BaLa4Si3O13 (P63), (10-10) surface by r²SCAN → surface energy σ 1.24 J/m^2
SrAg2GeS4 (I-42m) by r²SCAN → formation energy from the elements -0.88 eV per atom
(101)-oriented orthorhombic actinium(III) oxide surface (Pnma, no. 62) by r²SCAN → surface energy σ 0.87 J/m^2
LiSc7B8O4 (P-3m1), (0001) surface by r²SCAN → surface energy σ 0.90 J/m^2
Sr2Ga2O5 (Pbca) by r²SCANh → formation energy from the elements -2.61 eV per atom
B2 GaCo (Pm-3m, no. 221) by r²SCAN, from the optical spectrum → intraband plasma frequency 4.62 eV
PtSn3S8 (P2/m) by HSE06+D3 → calculated smallest valence-to-conduction band separation at the same k-point 2.03 eV, density ρ 5.36 g/cm3, energy above the convex hull of competing phases 0 meV per atom
orthorhombic W4PrSi2 (Cmmm, no. 65) by r²SCAN (remark: 4f levels left out) → calculated VBM–CBM gap 0.00 eV